Simulation summary

At the TASK on r²SCAN+rVV10 geometries level, the Rh(111)/Pca2_1-Hf0.5Zr0.5O2(111)/Rh(111) junction in short circuit (6 cation planes thick, ordered alloy, fcc Rh strained to fit the film, abrupt single-domain model, polarization counted from cubic fluorite, with 1 O removed for each outermost cation at its top interface, polarized toward the top interface) (remark: not checked against measurements) shows a shift of the top interface's electron barrier from the stoichiometric interface's of -0.96 eV.